r²SCAN+rVV10//rev-vdW-DF2 gives SiCl₂I₂* → SiClI₂* + Cl* on Co/Si-terminated CoSi₂(110) (remark: the same calculation in rev-vdW-DF2 missed its lab check) an activation barrier from the adsorbed reactant of 0.80 eV and an energy of the transition state relative to the gas-phase reactant of -0.26 eV.